DFT results

## cubic ScCo4Ru in F-43m
r²SCAN results
elastic constant (C11): 241 GPa
elastic constant (C12): 160 GPa
elastic constant (C44): 100 GPa

## tetragonal Cu6TaVTe8 in P-4m2
r2SCAN+rVV10 results
elastic constant (C11): 70.0 GPa
elastic constant (C12): 20.7 GPa
elastic constant (C13): 22.7 GPa
elastic constant (C33): 67.7 GPa
elastic constant (C44): 24.4 GPa
elastic constant (C66): 22.3 GPa

## MnTiTe4 in C2/m
r2SCAN+rVV10 results
elastic constant (C46): -8.0 GPa

## Y8NiAl3 in P63mc
r²SCAN results
elastic constant (C11): 91.9 GPa
elastic constant (C12): 47.7 GPa
elastic constant (C13): 35.2 GPa
elastic constant (C33): 81.7 GPa
elastic constant (C44): 41.5 GPa